Cr6Se2S7 in #9 | r2SCAN+rVV10 | net moment 1.20 μB per atom
PtMoTe4 in #11 | r2SCAN+rVV10 (remark: the magnetic order is undecided) | net moment 0.00 μB per atom
Ni2Te3O8 in #15 | r2SCAN+U | net moment 0.00 μB per atom
CaRu2O5 in #71 | r2SCAN (remark: the magnetic order is undecided) | net moment 0.00 μB per atom
AsTeS in #2 | optB86b-vdW | net moment 0.00 μB per atom
NiPd3Au7 in #8 | r2SCAN | net moment 0.00 μB per atom
Rh2WO6 in #136 | r2SCANh | net moment 0.00 μB per atom
La2Ge2VN5 in #36 | r2SCAN | net moment 0.00 μB per atom
GaAl4N5 in #47 | r2SCAN | net moment 0.00 μB per atom
CoAlB3O7(OH) in P21/m | r2SCAN | net moment 0.00 μB per atom
SnMo3SiN5 in #147 | r2SCAN+rVV10 | net moment 0.00 μB per atom
Fr2AgInF6 in #225 | HSEsol | net moment 0.00 μB per atom
Mg2ZrB4O10 in #7 | r2SCAN | net moment 0.00 μB per atom
Ta7Si in #63 | r2SCAN | net moment 0.00 μB per atom
SrZnO2 in #63 | r2SCAN+U | net moment 0.00 μB per atom
CsMoN2 in #227 | r2SCAN | net moment 0.00 μB per atom
Zn3HfPN5 in #36 | r2SCAN+rVV10 | net moment 0.00 μB per atom
Cr2Sn2S5 in #12 | r2SCAN+rVV10 (remark: the magnetic order is undecided) | net moment 0.67 μB per atom
In2C in P-1 | r2SCAN | net moment 0.00 μB per atom
TaVSbTe6 in #11 | r2SCAN+rVV10 | net moment 0.00 μB per atom
AgZn2InSe4 in #186 | r2SCAN+rVV10 | net moment 0.00 μB per atom
Na2NiCoO4 in #15 | r2SCAN | net moment 0.00 μB per atom
Mn3Ga2Ge in #38 | r2SCAN (remark: the magnetic order is undecided) | net moment 0.00 μB per atom
YMn3B2 in #191 | r2SCAN | net moment 1.13 μB per atom
ScPd2Ge in Fm-3m | r2SCAN | net moment 0.00 μB per atom
Cu5GaO4 in R-3m | r2SCAN | net moment 0.00 μB per atom
K6Os3Nb3O12(BO3)4 in #12 | r2SCAN | net moment 0.00 μB per atom
Mo2O5 in C2/c | PBE0 | net moment 0.00 μB per atom
Mg2IrO4 in #12 | r2SCAN | net moment 0.00 μB per atom
SrNi4B4 in #86 | r2SCAN | net moment 0.00 μB per atom
VCu3P2 in #26 | r2SCAN+rVV10 | net moment 0.00 μB per atom
Nb2S5 in #11 | r2SCAN+rVV10 | net moment 0.00 μB per atom